At the rVV10 level, a neutral V(W) center (next to 6 Se) in W3Se2Te4 [P-6m2, hexagonal] (36 atoms per supercell) (remark: doubtful: the moment doesn't fit the electron count, so bands are partly filled on this k-mesh) shows a net spin moment of the cell of 1.236 μB and a largest spin moment on one atom of 0.223 μB.
According to vdW-DF-cx, Cl substituting for O (next to 1 Nb) in ZrNbO4F [P2221] (1 in 16) has a computed gap between filled and empty levels of 0.000 eV.
According to rSCAN, a neutral Cs-on-K antisite (site 2 of 2) in CsK2YI6 [R3] (30-atom cell) has a computed widest gap near the Fermi level of 3.949 eV and a computed gap between filled and empty levels of 3.949 eV.
According to HSE06 hybrid DFT, the (010) surface of WRhPt [Imm2] (9.7 Å film) (remark: doubtful: it includes the strain energy of another functional's geometry) has a surface energy of 3.47 J/m2.
According to r2SCAN meta-GGA, the (10-11) surface plane of Fe2CoNi2 [R-3m, rhombohedral] (6.4 Å slab) has a work function of 4.57 eV.
According to DFT (PBEsol), Pd3NiSe6 [R3, rhombohedral] has a density of states within about 0.4 eV of the Fermi level of 0.524 states/eV per atom.
At the PET-OMat-S (machine-learned potential) level, the (110) surface plane of Mg4AgGa5 [P4/mmm, tetragonal] (8.5 Å slab) shows a surface energy of 0.62 J/m2.
According to mTASK, a P(O) center (site 3 of 3) in Te2O3F2 [P-1, triclinic] (substitution level 1/12) has a net spin moment of the cell of 1 μB and a largest spin moment on one atom of 0.455 μB.
At the MS-PBEl level, a neutral V(S) center (next to 6 Zr) in HfZrCS [P-6m2, hexagonal] (32 atoms per supercell) shows a density of states within about 0.4 eV of the Fermi level of 0.256 states/eV per atom.
At the HSE06 hybrid DFT level, the (11-20) surface plane of CsLaTe2 [R-3m, rhombohedral] (7.0 Å slab) shows a surface energy of 0.44 J/m2.
At the HSE06 hybrid DFT level, the (010) surface plane of TlI3 [Pnma, orthorhombic] (6.2 Å slab) shows a computed smallest direct gap of 2.798 eV.
At the HSEsol+SOC level, the (100) surface plane of SrReO3 [C2/m, monoclinic] (12.3 Å slab) shows an ionization potential of 3.90 eV.
At the LAK level, HfVTa4Si4 [P4/m] shows a computed band gap of 0.00 eV.
According to OFR2, a Pd(Ni) center in Ti3Ni4Ge2Si2 [C2/m, monoclinic] (substitution level 1/12) (remark: doubtful: it includes the strain energy of another functional's geometry) has a substitution energy of 0.36 eV.
At the r2SCAN+rVV10 level, a Lu(Mn) center in L21 MnCo2Ge (substitution level 1/8) shows a density of states within about 0.4 eV of the Fermi level of 0.371 states/eV per atom, a spin polarisation near the Fermi level of 56.37 %, a net spin moment of the cell of 36.16 μB and a largest spin moment on one atom of 3.337 μB.
According to r2SCAN+SOC, Ta2W3Mo2 [C2/m, monoclinic] has a density of states within about 0.4 eV of the Fermi level of 0.514 states/eV per atom.